DFT results

Measurements on FeRu2Si (Fm-3m) find an ordered moment of 3.7 μB (Heusler, L21/B2, for Fe, 4.2 K). When FeRu2Si in Fm-3m, no. 225 is calculated with PBE, the density of electronic states g(E) within roughly 0.2 eV on either side of the Fermi level is 0.659 states/eV per atom, the Fermi-surface average of vF is 3.284 10⁵ m/s, the electron spin polarization in an energy window around EF is 52.49 % and the largest local magnetic moment (spin contribution) is 2.941 Bohr magnetons. We ran PBE on BaNb2O6Sr in Fm-3m, no. 225 and found that its density of electronic states g(E) within roughly 0.2 eV on either side of the Fermi level is 0.261 states/eV per atom. When Ge3Ni3PtSi in Pm, no. 6 ((001) in-plane biaxial strain of +1.6%) is calculated with MS2, the density of electronic states g(E) within roughly 0.2 eV on either side of the Fermi level is 0.281 states/eV per atom. We ran PBEsol on AuCo2FeNi4 in Pmm2, no. 25 ((100) in-plane biaxial strain of +2%) and found that its density of electronic states g(E) within roughly 0.2 eV on either side of the Fermi level is 1.034 states/eV per atom, its electron spin polarization in an energy window around EF is -68.39 %, its largest local magnetic moment (spin contribution) is 2.704 Bohr magnetons, its ΔE vs. the undeformed cell is 6.202 meV atom⁻¹ and its ⟨σ∥⟩ (tension positive) is 4.306 GPa. When GeSiTiZr in Pmmm, no. 47 is calculated with PBE, the density of electronic states g(E) within roughly 0.2 eV on either side of the Fermi level is 0.531 states/eV per atom and the Fermi-surface average of vF is 3.507 10⁵ m/s. When AlAsFeN in P3m1, no. 156 is calculated with SCAN (remark: not the ground state), the density of electronic states g(E) within roughly 0.2 eV on either side of the Fermi level is 0.506 states/eV per atom, the Fermi-surface average of vF is 3.336 10⁵ m/s, the electron spin polarization in an energy window around EF is -67.55 % and the largest local magnetic moment (spin contribution) is 3.802 Bohr magnetons. When NZr in P63/mmc, no. 194 (initial space group P-3m1) is calculated with LAK, the density of electronic states g(E) within roughly 0.2 eV on either side of the Fermi level is 0.272 states/eV per atom and the ΔE relative to the B1 phase is 39.32 meV atom⁻¹. We ran RPBE on PbRe2 in I4/mmm, no. 139 and found that its density of electronic states g(E) within roughly 0.2 eV on either side of the Fermi level is 0.687 states/eV per atom and its Fermi-surface average of vF is 4.555 10⁵ m/s. When B1 BiLa is calculated with LDA, the density of electronic states g(E) within roughly 0.2 eV on either side of the Fermi level is 0.140 states/eV per atom. We ran WC on NiRh in R-3m, no. 166 and found that its density of electronic states g(E) within roughly 0.2 eV on either side of the Fermi level is 1.665 states/eV per atom, its Fermi-surface average of vF is 3.237 10⁵ m/s, its electron spin polarization in an energy window around EF is -24.60 % and its largest local magnetic moment (spin contribution) is 0.744 Bohr magnetons. We ran PBE+D3(BJ) on MoS2Te2Ti in P-6m2, no. 187 ((0001) in-plane biaxial strain of +1.5%) and found that its density of electronic states g(E) within roughly 0.2 eV on either side of the Fermi level is 0.627 states/eV per atom, its electron spin polarization in an energy window around EF is 36.89 %, its largest local magnetic moment (spin contribution) is 0.211 Bohr magnetons, its ΔE vs. the undeformed cell is 4.123 meV atom⁻¹ and its ⟨σ∥⟩ (tension positive) is 2.225 GPa. When Si2SrTi2 in P-3m1, no. 164 is calculated with optB86b-vdW, the density of electronic states g(E) within roughly 0.2 eV on either side of the Fermi level is 0.849 states/eV per atom, the electron spin polarization in an energy window around EF is 45.01 % and the largest local magnetic moment (spin contribution) is 0.658 Bohr magnetons. When Co2Si in P63/mmc (at 3 GPa) is calculated with PBEsol, the density of electronic states g(E) within roughly 0.2 eV on either side of the Fermi level is 0.917 states/eV per atom. When Ir2P3RuSc3 in Amm2, no. 38 is calculated with r2SCAN, the density of electronic states g(E) within roughly 0.2 eV on either side of the Fermi level is 0.457 states/eV per atom. We ran r2SCAN on ZrRuSi in P-62m (+3% biaxial strain in the (11-20) plane, other dimensions held) and found that its density of electronic states g(E) within roughly 0.2 eV on either side of the Fermi level is 0.432 states/eV per atom, its ΔE vs. the undeformed cell is 38.28 meV atom⁻¹ and its ⟨σ∥⟩ (tension positive) is 12.11 GPa. When H3HfMg in Cmcm, no. 63 is calculated with PBEsol (remark: doubtful: the k-mesh, or the interpolation on it, may be too coarse), the density of electronic states g(E) within roughly 0.2 eV on either side of the Fermi level is 0.241 states/eV per atom.